[r2SCAN] barium silver oxide Ba2Ag4O3 [C2/m, monoclinic]: net magnetic moment = 0.00 μB per atom
[r2SCAN+U] Mg5MnV2O8 [I212121]: net magnetic moment = 0.00 μB per atom
[r2SCAN] K3ZrSeBrF4 [I4mm, tetragonal]: density = 2.97 g/cm³, energy above competing phases = 36 meV/atom, cohesive energy = 4.46 eV/atom
[r2SCAN] manganese nickel silicide Mn2Ni3Si3 [P21/m, monoclinic]: formation energy = -0.46 eV per atom